Computed values

B1WC predicts that CaGeP₂O₈ (No. 12) (using the SrGeP₂O₈ cell parameters) has a calculated band gap of 5.84 eV.
optB88-vdW predicts that cinnabar mercuric telluride ((112̄0) in-plane biaxial strain of -1%) has a calculated band gap of 0.42 eV. Measurements on unstrained HgTe (phase not stated) find a band gap of 0.0 eV (zero-gap material).
PET-OMat-S (machine-learned potential) predicts that LaPdP (No. 109) has a Hill-averaged shear modulus G_H of 35.31 GPa, a Young's modulus (Voigt–Reuss–Hill average) of 94.73 GPa, a c11 of 143.3 GPa, a c12 of 76.03 GPa, a c13 of 73.81 GPa and a c33 of 163.8 GPa.
optB88-vdW gives MoGeSi (No. 189) a formation energy per atom of 0.22 eV atom⁻¹.